Relaxed structures from a DFT study of these cases, among others:
- a bilayer of H-MoSTe (S-Mo-Te from the bottom) in AbA BaB stacking; sites lettered from the bottom, anions in capitals
- a bilayer of H-MoSTe (S-Mo-Te from the bottom) in AbA CbC stacking; sites lettered from the bottom, anions in capitals
- a bilayer of H-MoSTe (S-Mo-Te from the bottom) midway between AbA BaB and AbA CbC stacking; sites lettered from the bottom, anions in capitals
- a bilayer of H-MoSTe (S-Mo-Te from the bottom) in AbA AcA stacking; sites lettered from the bottom, anions in capitals
- a bilayer of H-MoSTe (S-Mo-Te from the bottom) sliding from AbA BaB to AbA CbC stacking; sites lettered from the bottom, anions in capitals
- a bilayer of H-MoSTe (S-Mo-Te from the bottom) with its upper layer shifted 1/6 of the cell's long diagonal from AbA AcA stacking; sites lettered from the bottom, anions in capitals
- a bilayer of H-MoSTe (S-Mo-Te from the bottom) with its upper layer shifted 5/12 of the cell's long diagonal from AbA AcA stacking; sites lettered from the bottom, anions in capitals
- a bilayer of H-MoSTe (S-Mo-Te from the bottom) with its upper layer shifted 7/12 of the cell's long diagonal from AbA AcA stacking; sites lettered from the bottom, anions in capitals

They can include metastable forms, forms that only their symmetry keeps from distorting, and reference structures, such as a clean host or a free molecule. Many lattices were held, and may come from another functional.

A free-standing sheet (2 Mo, 2 S and 2 Te atoms), relaxed in r2SCAN+rVV10:
6
Lattice="2.9009 -1.6749 0 2.9009 1.6749 0 0 0 24" pbc="T T F"
S 0 0 6.695
Mo 1.934 0 8.164
Te 0 0 10.058
S 0 0 13.944
Mo 3.868 0 15.414
Te 0 0 17.305

A free-standing sheet (2 Mo, 2 S and 2 Te atoms), relaxed in r2SCAN+rVV10 with the layers' lateral shift held:
6
Lattice="2.9009 -1.6749 0 2.9009 1.6749 0 0 0 24" pbc="T T F"
S 0.003 0 6.815
Mo 1.934 0 8.284
Te 5.798 0 10.178
S 0.97 0 13.824
Mo 4.835 0 15.295
Te 0.964 0 17.186

A free-standing sheet (2 Mo, 2 S and 2 Te atoms), relaxed in r2SCAN+rVV10:
6
Lattice="2.9009 -1.6749 0 2.9009 1.6749 0 0 0 24" pbc="T T F"
S 0 0 6.98
Mo 1.934 0 8.449
Te 0 0 10.344
S 1.934 0 13.657
Mo 0 0 15.13
Te 1.934 0 17.02

A free-standing sheet (2 Mo, 2 S and 2 Te atoms), relaxed in r2SCAN+rVV10 with the layers' lateral shift held:
6
Lattice="2.9009 -1.6749 0 2.9009 1.6749 0 0 0 24" pbc="T T F"
S 5.801 0 6.95
Mo 1.934 0 8.419
Te 0.001 0 10.314
S 2.416 0 13.688
Mo 0.483 0 15.16
Te 2.419 0 17.05

A free-standing sheet (2 Mo, 2 S and 2 Te atoms), relaxed in r2SCAN+rVV10 with the layers' lateral shift held:
6
Lattice="2.9009 -1.6749 0 2.9009 1.6749 0 0 0 24" pbc="T T F"
S 0 0 6.916
Mo 1.934 0 8.385
Te 0 0 10.279
S 2.9 0 13.723
Mo 0.967 0 15.194
Te 2.902 0 17.085

A free-standing sheet (2 Mo, 2 S and 2 Te atoms), relaxed in r2SCAN+rVV10 with the layers' lateral shift held:
6
Lattice="2.9009 -1.6749 0 2.9009 1.6749 0 0 0 24" pbc="T T F"
S 0.001 0 6.919
Mo 1.934 0 8.389
Te 5.801 0 10.282
S 3.385 0 13.719
Mo 1.45 0 15.19
Te 3.384 0 17.081

A free-standing sheet (2 Mo, 2 S and 2 Te atoms), relaxed in r2SCAN+rVV10:
6
Lattice="2.9009 -1.6749 0 2.9009 1.6749 0 0 0 24" pbc="T T F"
S 0 0 6.938
Mo 1.934 0 8.408
Te 0 0 10.301
S 3.868 0 13.7
Mo 1.934 0 15.171
Te 3.868 0 17.062

A free-standing sheet (2 Mo, 2 S and 2 Te atoms), relaxed in r2SCAN+rVV10 with the layers' lateral shift held:
6
Lattice="2.9009 -1.6749 0 2.9009 1.6749 0 0 0 24" pbc="T T F"
S 5.8 0 6.801
Mo 1.933 0 8.27
Te 0.003 0 10.164
S 4.833 0 13.838
Mo 2.901 0 15.309
Te 4.837 0 17.2

A free-standing sheet (2 Mo, 2 S and 2 Te atoms), relaxed in rev-vdW-DF2:
6
Lattice="2.8943 -1.671 0 2.8943 1.671 0 0 0 24" pbc="T T F"
S 0 0 6.711
Mo 1.93 0 8.191
Te 0 0 10.104
S 0 0 13.898
Mo 3.859 0 15.38
Te 0 0 17.289

A free-standing sheet (2 Mo, 2 S and 2 Te atoms), relaxed in rev-vdW-DF2 with the layers' lateral shift held:
6
Lattice="2.8943 -1.671 0 2.8943 1.671 0 0 0 24" pbc="T T F"
S 0.003 0 6.831
Mo 1.93 0 8.311
Te 5.785 0 10.224
S 0.968 0 13.778
Mo 4.824 0 15.26
Te 0.961 0 17.169

A free-standing sheet (2 Mo, 2 S and 2 Te atoms), relaxed in rev-vdW-DF2:
6
Lattice="2.8943 -1.671 0 2.8943 1.671 0 0 0 24" pbc="T T F"
S 0 0 7.004
Mo 1.93 0 8.485
Te 0 0 10.398
S 1.93 0 13.602
Mo 0 0 15.088
Te 1.93 0 16.996

A free-standing sheet (2 Mo, 2 S and 2 Te atoms), relaxed in rev-vdW-DF2 with the layers' lateral shift held:
6
Lattice="2.8943 -1.671 0 2.8943 1.671 0 0 0 24" pbc="T T F"
S 5.787 0 6.973
Mo 1.93 0 8.453
Te 0.002 0 10.366
S 2.41 0 13.635
Mo 0.482 0 15.119
Te 2.414 0 17.028

A free-standing sheet (2 Mo, 2 S and 2 Te atoms), relaxed in rev-vdW-DF2 with the layers' lateral shift held:
6
Lattice="2.8943 -1.671 0 2.8943 1.671 0 0 0 24" pbc="T T F"
S 0 0 6.936
Mo 1.93 0 8.417
Te 0 0 10.328
S 2.893 0 13.672
Mo 0.964 0 15.156
Te 2.896 0 17.065

A free-standing sheet (2 Mo, 2 S and 2 Te atoms), relaxed in rev-vdW-DF2 with the layers' lateral shift held:
6
Lattice="2.8943 -1.671 0 2.8943 1.671 0 0 0 24" pbc="T T F"
S 0.001 0 6.941
Mo 1.93 0 8.422
Te 5.787 0 10.333
S 3.377 0 13.667
Mo 1.447 0 15.15
Te 3.376 0 17.06

A free-standing sheet (2 Mo, 2 S and 2 Te atoms), relaxed in rev-vdW-DF2:
6
Lattice="2.8943 -1.671 0 2.8943 1.671 0 0 0 24" pbc="T T F"
S 0 0 6.964
Mo 1.93 0 8.446
Te 0 0 10.356
S 3.859 0 13.644
Mo 1.93 0 15.127
Te 3.859 0 17.037

A free-standing sheet (2 Mo, 2 S and 2 Te atoms), relaxed in rev-vdW-DF2 with the layers' lateral shift held:
6
Lattice="2.8943 -1.671 0 2.8943 1.671 0 0 0 24" pbc="T T F"
S 5.786 0 6.817
Mo 1.929 0 8.298
Te 0.003 0 10.21
S 4.822 0 13.792
Mo 2.894 0 15.274
Te 4.826 0 17.183

A free-standing sheet (2 Mo, 2 S and 2 Te atoms), relaxed in optB86b-vdW:
6
Lattice="2.8914 -1.6693 0 2.8914 1.6693 0 0 0 24" pbc="T T F"
S 0 0 6.706
Mo 1.928 0 8.187
Te 0 0 10.1
S 0 0 13.902
Mo 3.855 0 15.385
Te 0 0 17.294

A free-standing sheet (2 Mo, 2 S and 2 Te atoms), relaxed in optB86b-vdW with the layers' lateral shift held:
6
Lattice="2.8914 -1.6693 0 2.8914 1.6693 0 0 0 24" pbc="T T F"
S 0.003 0 6.825
Mo 1.928 0 8.306
Te 5.779 0 10.219
S 0.967 0 13.782
Mo 4.819 0 15.266
Te 0.96 0 17.175

A free-standing sheet (2 Mo, 2 S and 2 Te atoms), relaxed in optB86b-vdW:
6
Lattice="2.8914 -1.6693 0 2.8914 1.6693 0 0 0 24" pbc="T T F"
S 0 0 6.999
Mo 1.928 0 8.48
Te 0 0 10.393
S 1.928 0 13.607
Mo 0 0 15.093
Te 1.928 0 17.002

A free-standing sheet (2 Mo, 2 S and 2 Te atoms), relaxed in optB86b-vdW with the layers' lateral shift held:
6
Lattice="2.8914 -1.6693 0 2.8914 1.6693 0 0 0 24" pbc="T T F"
S 5.781 0 6.966
Mo 1.928 0 8.448
Te 0.002 0 10.361
S 2.408 0 13.64
Mo 0.482 0 15.125
Te 2.412 0 17.034

A free-standing sheet (2 Mo, 2 S and 2 Te atoms), relaxed in optB86b-vdW with the layers' lateral shift held:
6
Lattice="2.8914 -1.6693 0 2.8914 1.6693 0 0 0 24" pbc="T T F"
S 0 0 6.928
Mo 1.928 0 8.41
Te 0 0 10.322
S 2.89 0 13.678
Mo 0.963 0 15.163
Te 2.893 0 17.072

A free-standing sheet (2 Mo, 2 S and 2 Te atoms), relaxed in optB86b-vdW with the layers' lateral shift held:
6
Lattice="2.8914 -1.6693 0 2.8914 1.6693 0 0 0 24" pbc="T T F"
S 0.001 0 6.933
Mo 1.928 0 8.415
Te 5.782 0 10.326
S 3.374 0 13.674
Mo 1.446 0 15.158
Te 3.373 0 17.068

A free-standing sheet (2 Mo, 2 S and 2 Te atoms), relaxed in optB86b-vdW:
6
Lattice="2.8914 -1.6693 0 2.8914 1.6693 0 0 0 24" pbc="T T F"
S 0 0 6.954
Mo 1.928 0 8.437
Te 0 0 10.348
S 3.855 0 13.652
Mo 1.928 0 15.136
Te 3.855 0 17.047

A free-standing sheet (2 Mo, 2 S and 2 Te atoms), relaxed in optB86b-vdW with the layers' lateral shift held:
6
Lattice="2.8914 -1.6693 0 2.8914 1.6693 0 0 0 24" pbc="T T F"
S 5.78 0 6.811
Mo 1.927 0 8.292
Te 0.003 0 10.205
S 4.817 0 13.797
Mo 2.891 0 15.28
Te 4.821 0 17.189

A free-standing sheet (2 Mo, 2 S and 2 Te atoms), relaxed in LDA:
6
Lattice="2.8509 -1.646 0 2.8509 1.646 0 0 0 24" pbc="T T F"
S 0 0 6.748
Mo 1.901 0 8.213
Te 0 0 10.11
S 0 0 13.891
Mo 3.801 0 15.357
Te 0 0 17.253

A free-standing sheet (2 Mo, 2 S and 2 Te atoms), relaxed in LDA with the layers' lateral shift held:
6
Lattice="2.8509 -1.646 0 2.8509 1.646 0 0 0 24" pbc="T T F"
S 0.003 0 6.888
Mo 1.901 0 8.353
Te 5.699 0 10.251
S 0.953 0 13.75
Mo 4.752 0 15.217
Te 0.947 0 17.112

A free-standing sheet (2 Mo, 2 S and 2 Te atoms), relaxed in LDA:
6
Lattice="2.8509 -1.646 0 2.8509 1.646 0 0 0 24" pbc="T T F"
S 0 0 7.093
Mo 1.901 0 8.557
Te 0 0 10.457
S 1.901 0 13.542
Mo 0 0 15.014
Te 1.901 0 16.908

A free-standing sheet (2 Mo, 2 S and 2 Te atoms), relaxed in LDA with the layers' lateral shift held:
6
Lattice="2.8509 -1.646 0 2.8509 1.646 0 0 0 24" pbc="T T F"
S 5.7 0 7.055
Mo 1.901 0 8.52
Te 0.002 0 10.419
S 2.373 0 13.58
Mo 0.475 0 15.051
Te 2.379 0 16.945

A free-standing sheet (2 Mo, 2 S and 2 Te atoms), relaxed in LDA with the layers' lateral shift held:
6
Lattice="2.8509 -1.646 0 2.8509 1.646 0 0 0 24" pbc="T T F"
S 5.701 0 7.008
Mo 1.901 0 8.473
Te 0 0 10.371
S 2.849 0 13.629
Mo 0.95 0 15.098
Te 2.853 0 16.993

A free-standing sheet (2 Mo, 2 S and 2 Te atoms), relaxed in LDA with the layers' lateral shift held:
6
Lattice="2.8509 -1.646 0 2.8509 1.646 0 0 0 24" pbc="T T F"
S 0 0 7.007
Mo 1.901 0 8.473
Te 5.701 0 10.37
S 3.326 0 13.63
Mo 1.425 0 15.098
Te 3.326 0 16.994

A free-standing sheet (2 Mo, 2 S and 2 Te atoms), relaxed in LDA:
6
Lattice="2.8509 -1.646 0 2.8509 1.646 0 0 0 24" pbc="T T F"
S 0 0 7.031
Mo 1.901 0 8.497
Te 0 0 10.394
S 3.801 0 13.606
Mo 1.901 0 15.073
Te 3.801 0 16.97

A free-standing sheet (2 Mo, 2 S and 2 Te atoms), relaxed in LDA with the layers' lateral shift held:
6
Lattice="2.8509 -1.646 0 2.8509 1.646 0 0 0 24" pbc="T T F"
S 5.7 0 6.866
Mo 1.9 0 8.331
Te 0.002 0 10.228
S 4.75 0 13.772
Mo 2.851 0 15.239
Te 4.753 0 17.135

A free-standing sheet (2 Mo, 2 S and 2 Te atoms), relaxed in r2SCAN+rVV10 with the layers' lateral shift held:
6
Lattice="2.9009 -1.6749 0 2.9009 1.6749 0 0 0 24" pbc="T T F"
S 2.901 1.672 6.873
Mo 1.934 -0.001 8.342
Te 2.901 -1.671 10.237
S 2.9 0.415 13.765
Mo 0.967 0.419 15.236
Te 2.902 0.422 17.127
